First-principles data

1. Ba2CN2H2 [P-3m1]: rMGGAC orientationally averaged effective hole mass (harmonic average) 1.527 m_0
2. vacancy-ordered double perovskite SnRb2Cl6: r²SCAN me* 0.52 m_0
3. Si2H7NS [Cc], -0.75% biaxial strain in the (001) plane: r²SCAN+rVV10 lattice parameter a 6.120 angstrom, b lattice parameter 10.43 angstrom, mean nearest-neighbour distance 1.376 angstrom, minimum first-shell coordination distance d_min of N 1.028 angstrom, largest N–ligand distance in the first coordination shell 1.048 angstrom
4. Hf2Zr2S7Se [P3m1], +2% uniaxial strain along [0001], other dimensions held: HSE12 theoretical Eg 1.4 eV